When Zn3SeTe2(100) surface [Imm2] (film thickness 8.4 Å) is calculated with PBEsol, the CBM depth below vacuum is 3.50 eV.
When GaAlN2(11-20) surface [P3m1] (film thickness 4.8 Å) is calculated with PBE, the CBM depth below vacuum is 3.91 eV.
We ran PBEsol0 on a free-standing 2D crystal of GeBi2Te4 [R3m] (1-layer) (remark: doubtful) and found that its CBM depth below vacuum is 4.94 eV.
When a free-standing 2D crystal of HfZrS4 [C2/m] (2 layers thick) is calculated with LDA, the CBM depth below vacuum is 5.63 eV.